DFT results

## Pb₂ZrTiO₆(110) (I4mm) [perovskite (100)] with a NaCl(110) (Fm-3m) overlayer
r²SCAN+rVV10 results
interface separation energy: 0.793 J/m²
minimum atom–atom distance between film and substrate: 2.33 angstrom
interface dipole Δ: 0.0981 eV

## SrNb₂O₆(010) (P2₁/c) with a Si(110) (Fd-3m) overlayer
r²SCAN+rVV10 results
interface separation energy: 1.33 J/m²
minimum atom–atom distance between film and substrate: 1.70 angstrom
interface dipole Δ: 1.62 eV

## Fm-3m TiC(100) on P6/mmm TaB2(10-12)
r²SCAN+rVV10 results
interface separation energy: 3.91 J/m²
minimum atom–atom distance between film and substrate: 1.68 angstrom
CPD: 0.464 eV

## KLuS₂(10-11) (R-3m) with a MgF₂(100) (P4₂/mnm) overlayer
r²SCAN+rVV10 results
interface separation energy: 0.673 J/m²
minimum atom–atom distance between film and substrate: 2.12 angstrom
interface dipole Δ: 0.922 eV

## Fm-3m NaF(100) on Pm-3m CsPbF3(100)
r²SCAN+rVV10 results
interface separation energy: 0.303 J/m²
minimum atom–atom distance between film and substrate: 2.33 angstrom
interface dipole Δ: 0.480 eV

## SrZrO₃(100) (Pm-3m) with a CuSbS₂(001) (Pnma) overlayer
r²SCAN+rVV10 results
interface separation energy: 0.777 J/m²
minimum atom–atom distance between film and substrate: 1.96 angstrom
interface dipole Δ: 1.10 eV

## R-3c AlF3(01-12) on P3121 GeO2(10-11)
r²SCAN+rVV10 results
interface separation energy: 0.967 J/m²
minimum atom–atom distance between film and substrate: 1.71 angstrom
interface dipole Δ: 2.05 eV

## TiO(20-1) (C2/m) with a TiN(100) (Fm-3m) overlayer
r²SCAN+rVV10 results
interface separation energy: 3.34 J/m²
minimum atom–atom distance between film and substrate: 2.10 angstrom
CPD: -0.00693 eV

## PbS(100) (Fm-3m) with a CaPtF₆(11-20) (R-3) overlayer
r²SCAN+rVV10 results
interface separation energy: 0.384 J/m²
minimum atom–atom distance between film and substrate: 2.70 angstrom
interface dipole Δ: 1.28 eV

## NbN(100) (Fm-3m) with a TaN(100) (Fm-3m) overlayer
r²SCAN+rVV10 results
interface separation energy: 3.47 J/m²
minimum atom–atom distance between film and substrate: 2.21 angstrom
CPD: -0.127 eV

## InGaZnO₄(11-20) (R3m) with a PrBr₃(10-10) (P6₃/m) overlayer
r²SCAN+rVV10 results
interface separation energy: 0.493 J/m²
minimum atom–atom distance between film and substrate: 2.30 angstrom
interface dipole Δ: 0.618 eV

## RbNdS₂(0001) (R-3m) with a MgI₂(0001) (P-3m1) overlayer
r²SCAN+rVV10 results
interface separation energy: 0.148 J/m²
minimum atom–atom distance between film and substrate: 3.90 angstrom
interface dipole Δ: 0.464 eV